DFT results

With DFT-r2SCAN, we obtain for RbKI2O6 [Pm] a ΔHf of -0.99 eV per atom.